| Formula | Space group | System | measured | Functional | Remark | me* [m₀] |
|---|---|---|---|---|---|---|
| PoBiBr | P3m1 | +1% uniaxial strain along [11-20] | - | r²SCAN+rVV10 | - | 0.13 |
| Ca3Ga3Si2SbO14 | P321 | +3% biaxial strain in the (0001) plane, other dimensions held | - | HSE06 | - | 0.43 |
| Cs4Au2AsP | Amm2 | -2.4% uniaxial strain along [100] | - | r²SCAN | - | 0.40 |
| monoclinic aluminum niobate | - | -0.75% uniaxial strain along [010] | - | WC | doubtful | 1.27 |
| 10H-zinc sulfide | P63mc | - | ZnS (phase not stated): electron mass 0.28 m_e (at Γ) | r²SCAN | - | 0.20 |
| RbBaRhF6 | F-43m | - | - | MN15-L | - | 1.40 |
| CdI3 | C2 | +2.4% biaxial strain in the (100) plane, other dimensions held | - | PBEsol | doubtful | 0.71 |
| NaBe4P3 | R-3m | - | - | PBEsol | - | 0.35 |
| Cu2Ti3O8 | C2/m | - | - | r²SCAN | doubtful | 3.28 |
| CaPbTl2Se2I2 | R3m | - | - | LDA | - | 0.56 |
| C4H4TlI3N2 | P-1 | -0.75% uniaxial strain along [010] | - | HSE06+D3(BJ) | doubtful | 1.65 |
| Bi2WO6 | C2/m | -3% uniaxial strain along [010] | - | AK13 | - | 1.30 |
| RhC6N6H3 | P-31m | -1.2% biaxial strain in the (0001) plane | - | rVV10 | doubtful: the result may have an error that comes from the set-up or the analysis | 2.13 |
| RbLaO2 | R-3m | - | - | PBEsol | - | 0.68 |
| YbBiO4 | I41/amd | on the lattice of YbVO4 | - | HLE17 | - | 0.27 |
| magnesium acetylide | P42/mnm | +1.5% biaxial strain in the (100) plane | - | HSE06 | - | 0.42 |
| K2SrTa2O7 | I4/mmm | -3% uniaxial strain along [110] | - | r²SCAN | - | 0.45 |
| AgBGeS4 | I-4 | - | - | vdW-DF-cx | - | 0.39 |
| Mg2CdZnO4 | P3m1 | +2.4% biaxial strain in the (0001) plane, other dimensions held | - | HISS | - | 0.39 |
| Cs2CaMn2Te4 | C2/m | +1.6% biaxial strain in the (010) plane | - | r²SCAN | doubtful | 3.32 |
| Li2Ni2TeO6 | C2/m | - | - | PBEsol | not the ground state | 2.02 |
| CaPb2Te3 | Immm | +1% uniaxial strain along [010] | - | TASK | doubtful | 0.19 |
| scheelite-type yttrium orthovanadate | - | -3% uniaxial strain along [001] | - | TM | doubtful | 3.22 |
| C9H5N | P-1 | +0.75% biaxial strain in the (001) plane | - | rVV10 | - | 2.02 |